When an Ag_Hg center in Cu₂HgSnS₂Te₂ in Fmm2 (1 in 4) is calculated with PBEsol, the DOS near EF (about ±0.4 eV) is 0.279 states/eV per atom.
We ran PBEsol on a Hf_Nb center (3-fold site) in Nb₃GaC₂ in P6₃/mmc (1 in 24) and found that its DOS near EF (about ±0.4 eV) is 0.316 states/eV per atom.
When Nb₃W₄Mo₄ in C2/m is calculated with r2SCAN+D3(BJ), the DOS near EF (about ±0.4 eV) is 0.456 states/eV per atom.
We ran LDA on Au substituting for Pt in Nb2PtSi2 in P4/mbm (1 in 6) and found that its DOS near EF (about ±0.4 eV) is 0.569 states/eV per atom.
When LaIrZn11 in P-1 is calculated with PBEsol, the DOS near EF (about ±0.4 eV) is 0.352 states/eV per atom.
When Zn substituting for Ti in β-Ti3Au in Pm-3n (1 in 24) is calculated with MS1 (remark: doubtful: the average over energy may be far from the value at the Fermi level itself, and can even change the other way), the DOS near EF (about ±0.4 eV) is 1.013 states/eV per atom.
We ran HISS on Sr₂CaPt₄Ga₃ in P4̄m2 and found that its DOS near EF (about ±0.4 eV) is 0.383 states/eV per atom.
We ran LDA on AgSn₅Sb₄ in Fmmm and found that its DOS near EF (about ±0.4 eV) is 0.493 states/eV per atom.